Q: What does r2SCAN on HSE06 geometries give for Ca on Al's site next to Zn on Al's site in wurtzite AlN in P63mc (charge +1, spin 3/2, about Cs symmetry, nucleus: Al with 4 N at 1.85 to 1.95 Å, 1.95 Å from the atom with the most spin, mean of 2 alike) (remark: a state with opposed spins is lower; the ground state is unsure; the isotropic part lacks core polarization)?
A: The ²⁷Al isotropic hyperfine coupling constant is -7.21 MHz and the ²⁷Al anisotropic hyperfine constant b (A∥ = a + 2b) is 0.21 MHz.